formula & space group & system & theory & remark & result \\
\hline
silicon & Fd3̄m, cubic & [111] tensile deformation with full transverse and shear relaxation & r²SCAN & - & strain energy at 1% tensile strain 1.2 meV atom⁻¹; strain energy at 2.5% tensile strain 7.4 meV atom⁻¹; strain energy at 5% tensile strain 28.8 meV atom⁻¹; strain energy at 7.5% tensile strain 62.8 meV atom⁻¹; strain energy at 10% tensile strain 107.7 meV atom⁻¹; strain energy at 12.5% tensile strain 161.4 meV atom⁻¹ \\
magnesium oxide & Fm3̄m, cubic & Co_Mg center, minimum-energy configuration at every charge state & HSE06 & the supercell may bias an open shell's anisotropy; a doubtful electronic state; not checked against measurements & (0/-1) charge transition level above the VBM at -1.5% hydrostatic volume change 5.116 eV; (0/-1) charge transition level above the VBM at +1.5% hydrostatic volume change 5.029 eV; ε(0/-1) − E_VBM at -2% biaxial (001) strain 5.096 eV; ε(0/-1) − E_VBM at +2% biaxial (001) strain 4.961 eV; Fermi level above E_V at which the stable charge state changes between 0 and -1, at -1% strain under uniaxial stress along [110] 5.057 eV; Fermi level above E_V at which the stable charge state changes between 0 and -1, at +1% strain under uniaxial stress along [110] 5.008 eV \\
N-doped anatase TiO₂ (2 N on O sites and 1 O vacancy per 16 formula units) & - & most stable configuration found, fully relaxed, Pm symmetry, ideal anatase axes, a ≤ b & PBEsol on r²SCAN+rVV10 geometries & not checked against measurements & average Born effective charge of N along the a axis -0.90 e; avg. N Born effective charge (BEC, bb component) -5.27 e; site-averaged BEC of N along c -3.23 e \\
amorphous In-Ga-Zn oxide (In:Ga:Zn = 5:1:3) & - & Ga atom (bonded to 5 O; 3.91 Å from the defect) at an O vacancy holding one H (charge +1; as H on metal; the missing O was bonded to 3 In and 1 Zn; nearest metals In at 1.9 Å, In at 2.5 Å, In at 2.5 Å, Zn at 2.6 Å and In at 3.3 Å) & LAK on r²SCAN geometries & such values missed their lab check; a learned potential made the glass; includes a lasting rearrangement of the glass & ⁷¹Ga quadrupolar coupling constant C_Q -15.4 MHz \\
clean Ru(0001) vs. SiOCH modelled as methylated a-SiO₂ with 2.8 Si-CH₃/nm² and 1.4 OH/nm² & - & initial uptake of bis(ethylcyclopentadienyl)ruthenium after the inhibitor hexamethyldisilazane (100 Pa; a layer with a one-molecule gap in each cell wherever it stays, which leaves SiOCH with none), gas-phase precursor at a pressure of 10 Pa & transition-state theory on rev-vdW-DF2//r²SCAN+rVV10 (no better than guessing on published processes) & this method missed its lab check on sticking probabilities; first steps on ideal surfaces, not a film's selectivity; one patch of a glass that a learned potential made; the slab may have a lower form; this approach missed its lab check on selectivity; uptake on Ru(0001) may be too high; uptake on SiOCH may be too high & log10 of the ratio of the uptake rate on Ru(0001) to that on SiOCH at 250 °C 17.8; log10 of the ratio of the uptake rate on Ru(0001) to that on SiOCH at 350 °C 15.0 \\
polar orthorhombic (Pca21) ZrO2 with La on 3.12% of the cation sites and Cl on 1.56% of the anion sites & - & stress-free, one quasi-random Zr31LaO63Cl cell & r²SCAN & not checked against measurements & ε_∞ (mean) 5.05 \\
bare TiN(100) & - & TiCl4 adsorbed on a full inhibitor layer of bis(dimethylamino)dimethylsilane (bound by SiMe2(NMe2)2 → SiC4H12N* + C2H6N*; 1.1 per nm²), less one molecule per cell,, 1.78 nm² cell, gas at 10 Pa & transition-state theory on r²SCAN+rVV10 & not checked against measurements; its electronic state is in doubt; with estimated vibrations & log10 θ_mol,eq (fractional, non-reactive) at 250 °C 0.0 \\
Me2S adsorbed on bare Cu(111) & - & intact molecule, surface coverage 1.14 nm^-2 & rev-vdW-DF2 & - & shortest S(adsorbate)-Cu(surface) bond length 2.34 angstrom \\